At the transition-state theory on RPBE//r2SCAN+rVV10 level, the reaction CH3* + H* → CH4(g) (recombinative desorption) at an adatom and the nearest rest atom (N-CH3 and In-H) on (2×2) N-adatom reconstruction of InN(0001) (otherwise H-covered) (surface cell area 1.30 nm²) (remark: r2SCAN+rVV10 missed its lab check on barriers; a lower path may exist) shows a log k (base 10, s⁻¹), 400 °C of -14.6, a log k (base 10, s⁻¹), 550 °C of -9.4 and a log k (base 10, s⁻¹), 700 °C of -5.8.